Computed values

* CoRuGa2 in P4/mmm: r²SCAN mean Bader effective charge Q<sub>B</sub> of Co -0.20 e, mean Bader effective charge Q<sub>B</sub> of Ru -0.72 e, mean Bader effective charge Q<sub>B</sub> of Ga 0.46 e
* C8H20F6N4O6PRh2 in P-1: r2SCAN+rVV10 mean Bader effective charge Q<sub>B</sub> of F -0.83 e
* NaBaZr2F11 in I41/a: r²SCAN mean Bader effective charge Q<sub>B</sub> of Na 0.92 e, mean Bader effective charge Q<sub>B</sub> of Ba 1.77 e, mean Bader effective charge Q<sub>B</sub> of Zr 2.90 e, mean Bader effective charge Q<sub>B</sub> of F -0.77 e
* Mg<sub>2</sub>Au<sub>3</sub>Zn in P4/mmm, No. 123: r²SCAN mean Bader effective charge Q<sub>B</sub> of Mg 1.63 e, mean Bader effective charge Q<sub>B</sub> of Au -1.27 e, mean Bader effective charge Q<sub>B</sub> of Zn 0.57 e
* Ba<sub>2</sub>Zn<sub>2</sub>Si in C2/m, No. 12: r²SCAN mean Bader effective charge Q<sub>B</sub> of Ba 1.16 e, mean Bader effective charge Q<sub>B</sub> of Zn -0.59 e, mean Bader effective charge Q<sub>B</sub> of Si -1.15 e
* Y<sub>2</sub>MgPd<sub>2</sub> in P4/mbm, No. 127: r²SCAN mean Bader effective charge Q<sub>B</sub> of Y 1.62 e, mean Bader effective charge Q<sub>B</sub> of Mg 1.02 e, mean Bader effective charge Q<sub>B</sub> of Pd -2.13 e
* Ni13Ga2 in P-1: r²SCAN mean Bader effective charge Q<sub>B</sub> of Ni -0.06 e, mean Bader effective charge Q<sub>B</sub> of Ga 0.41 e
* NdIrP in I4<sub>1</sub>md, No. 109: r²SCAN mean Bader effective charge Q<sub>B</sub> of Nd 1.70 e, mean Bader effective charge Q<sub>B</sub> of Ir -1.01 e, mean Bader effective charge Q<sub>B</sub> of P -0.68 e
* GaSiTe<sub>3</sub> in C2/m, No. 12: r2SCAN+rVV10 mean Bader effective charge Q<sub>B</sub> of Ga 0.54 e, mean Bader effective charge Q<sub>B</sub> of Si 0.84 e, mean Bader effective charge Q<sub>B</sub> of Te -0.46 e
* K<sub>2</sub>InAs<sub>2</sub> in C2/m, No. 12: r2SCAN+rVV10 mean Bader effective charge Q<sub>B</sub> of K 0.75 e, mean Bader effective charge Q<sub>B</sub> of In 0.60 e, mean Bader effective charge Q<sub>B</sub> of As -1.05 e
* C<sub>7</sub>H<sub>5</sub>BrO<sub>2</sub> in C2/c, No. 15: r2SCAN+rVV10 mean Bader effective charge Q<sub>B</sub> of C 0.22 e, mean Bader effective charge Q<sub>B</sub> of H 0.20 e, mean Bader effective charge Q<sub>B</sub> of O -1.24 e, mean Bader effective charge Q<sub>B</sub> of Br -0.07 e
* Y2Co5Si4 in Fmmm: r²SCAN mean Bader effective charge Q<sub>B</sub> of Y 1.74 e, mean Bader effective charge Q<sub>B</sub> of Co -0.79 e, mean Bader effective charge Q<sub>B</sub> of Si 0.12 e
* Li<sub>2</sub>RhIn in F-43m, No. 216: r²SCAN mean Bader effective charge Q<sub>B</sub> of Li 0.85 e, mean Bader effective charge Q<sub>B</sub> of Rh -1.45 e, mean Bader effective charge Q<sub>B</sub> of In -0.24 e
* Ta7Te12 in C2/m: r2SCAN+rVV10 mean Bader effective charge Q<sub>B</sub> of Ta 1.21 e, mean Bader effective charge Q<sub>B</sub> of Te -0.71 e
* TiCrRuGa in F-43m, No. 216: r²SCAN mean Bader effective charge Q<sub>B</sub> of Ti 1.26 e, mean Bader effective charge Q<sub>B</sub> of Cr 0.36 e, mean Bader effective charge Q<sub>B</sub> of Ru -1.45 e, mean Bader effective charge Q<sub>B</sub> of Ga -0.18 e
* titanium nitride fluoride in P4/nmm, No. 129: r²SCAN mean Bader effective charge Q<sub>B</sub> of Ti 2.20 e, mean Bader effective charge Q<sub>B</sub> of N -1.52 e, mean Bader effective charge Q<sub>B</sub> of F -0.67 e
* CsGdS2 in R-3m: r2SCAN+rVV10 mean Bader effective charge Q<sub>B</sub> of Cs 0.79 e, mean Bader effective charge Q<sub>B</sub> of Gd 1.94 e, mean Bader effective charge Q<sub>B</sub> of S -1.36 e
* SrCa<sub>2</sub>Mg in P4mm, No. 99: r²SCAN mean Bader effective charge Q<sub>B</sub> of Sr 1.03 e, mean Bader effective charge Q<sub>B</sub> of Ca 0.38 e, mean Bader effective charge Q<sub>B</sub> of Mg -1.79 e
* Ag<sub>2</sub>HgSnS<sub>4</sub> in Pmn2<sub>1</sub>, No. 31: r2SCAN+rVV10 mean Bader effective charge Q<sub>B</sub> of Ag 0.44 e, mean Bader effective charge Q<sub>B</sub> of Hg 0.60 e, mean Bader effective charge Q<sub>B</sub> of Sn 1.58 e, mean Bader effective charge Q<sub>B</sub> of S -0.76 e
* C<sub>10</sub>H<sub>8</sub>N<sub>2</sub>O<sub>8</sub>Se<sub>2</sub>V<sub>2</sub> in P-1, No. 2: r2SCAN+rVV10 mean Bader effective charge Q<sub>B</sub> of N -1.36 e, mean Bader effective charge Q<sub>B</sub> of H 0.11 e, mean Bader effective charge Q<sub>B</sub> of V 2.08 e, mean Bader effective charge Q<sub>B</sub> of C 0.21 e, mean Bader effective charge Q<sub>B</sub> of O -1.07 e, mean Bader effective charge Q<sub>B</sub> of Se 2.09 e
* Hf<sub>10</sub>RuSb<sub>5</sub> in I422, No. 97: r²SCAN mean Bader effective charge Q<sub>B</sub> of Hf 1.04 e, mean Bader effective charge Q<sub>B</sub> of Ru -2.09 e, mean Bader effective charge Q<sub>B</sub> of Sb -1.65 e
* KAgCmTe<sub>3</sub> in Cmcm, No. 63: r2SCAN+rVV10 mean Bader effective charge Q<sub>B</sub> of K 0.81 e, mean Bader effective charge Q<sub>B</sub> of Ag 0.01 e, mean net Bader charge per curium atom 1.60 e, mean Bader effective charge Q<sub>B</sub> of Te -0.80 e
* AgMoBrCl<sub>6</sub> in P1, No. 1: r2SCAN+rVV10 mean Bader effective charge Q<sub>B</sub> of Ag 0.64 e, mean Bader effective charge Q<sub>B</sub> of Mo 2.13 e, mean Bader effective charge Q<sub>B</sub> of Br -0.28 e, mean Bader effective charge Q<sub>B</sub> of Cl -0.42 e
* Cr<sub>3</sub>SCl<sub>7</sub> in P3m1, No. 156: r2SCAN+U+rVV10 mean Bader effective charge Q<sub>B</sub> of Cr 1.59 e, mean Bader effective charge Q<sub>B</sub> of S -0.74 e, mean Bader effective charge Q<sub>B</sub> of Cl -0.57 e
* CmP<sub>3</sub>O<sub>9</sub> in C222<sub>1</sub>, No. 20: r²SCAN mean net Bader charge per curium atom 2.35 e, mean Bader effective charge Q<sub>B</sub> of P 3.89 e, mean Bader effective charge Q<sub>B</sub> of O -1.56 e
* MnRuGe<sub>4</sub> in I4/mcm, No. 140: r²SCAN mean Bader effective charge Q<sub>B</sub> of Mn 0.72 e, mean Bader effective charge Q<sub>B</sub> of Ru -0.60 e, mean Bader effective charge Q<sub>B</sub> of Ge -0.03 e
* elpasolite Cs<sub>2</sub>KCeF<sub>6</sub>: r2SCAN+U mean Bader effective charge Q<sub>B</sub> of Cs 0.92 e, mean Bader effective charge Q<sub>B</sub> of K 0.88 e, mean Bader effective charge Q<sub>B</sub> of Ce 2.27 e, mean Bader effective charge Q<sub>B</sub> of F -0.83 e
* Y3ZrAl8 in R3m: r²SCAN mean Bader effective charge Q<sub>B</sub> of Y 1.38 e, mean Bader effective charge Q<sub>B</sub> of Zr 0.96 e, mean Bader effective charge Q<sub>B</sub> of Al -0.64 e
* Sr<sub>2</sub>Sb<sub>2</sub>Te in I4/mmm, No. 139: r2SCAN+rVV10 mean Bader effective charge Q<sub>B</sub> of Sr 1.41 e, mean Bader effective charge Q<sub>B</sub> of Sb -0.67 e, mean Bader effective charge Q<sub>B</sub> of Te -1.49 e
* Mg2Pt9Cu in P4/mmm: r²SCAN mean Bader effective charge Q<sub>B</sub> of Mg 1.66 e, mean Bader effective charge Q<sub>B</sub> of Pt -0.43 e, mean Bader effective charge Q<sub>B</sub> of Cu 0.51 e
* Cu2HfSeS2 in C2/m: r²SCAN mean Bader effective charge Q<sub>B</sub> of Cu 0.40 e, mean Bader effective charge Q<sub>B</sub> of Hf 2.11 e, mean Bader effective charge Q<sub>B</sub> of Se -0.74 e, mean Bader effective charge Q<sub>B</sub> of S -1.08 e
* MgAg<sub>14</sub>Au in Amm2, No. 38: r²SCAN mean Bader effective charge Q<sub>B</sub> of Mg 1.57 e, mean Bader effective charge Q<sub>B</sub> of Ag -0.06 e, mean Bader effective charge Q<sub>B</sub> of Au -0.68 e